Computed values

Q: What does DFT-HSE06 give for interstitial tantalum in c-elemental silicon (charge +1, spin 1, about C3v symmetry, nucleus: Si with 4 Si at 2.33 to 2.44 Å and 1 Ta at 2.49 Å, 2.49 Å from the atom with the most spin, mean of 3 alike) (remark: the ground state is unsure; sensitive to the k-mesh; the isotropic part lacks core polarization)?
A: The ²⁹Si isotropic hyperfine coupling constant is 11.2 MHz and the anisotropic ²⁹Si hyperfine constant b (A∥ = a + 2b) is 0.85 MHz.

Q: What does r2SCAN on HSE06 geometries give for the carbon–oxygen complex (C<sub>i</sub>–O<sub>i</sub>) in 4H-carborundum in P6<sub>3</sub>mc, hexagonal (4H polytype, charge -1, spin 1/2, about Cs symmetry, nucleus: Si with 4 C at 1.82 to 1.93 Å and 1 O at 1.93 Å, 1.82 Å from the atom with the most spin) (remark: the isotropic part lacks core polarization)?
A: The ²⁹Si isotropic hyperfine coupling constant is 31.6 MHz and the anisotropic ²⁹Si hyperfine constant b (A∥ = a + 2b) is 0.59 MHz.